First-principles data

r²SCAN+rVV10 run on RhFeNi2O6 [R3] finished: largest spin moment on one atom = 3.864 μB
DFT-PBEsol run on BaLaSb [I4/mmm] (remark: doubtful: it relaxed to a cell whose proportions differ from the given one's by over 8%) finished: elastic Debye temperature = 160.8 K
DFT-r2SCAN run on BaPd5Ga2 [Immm] finished: formation energy = -0.66 eV/atom
vdW-DF2 run on InGaSe2 [Pmm2] finished: formation energy = -0.53 eV/atom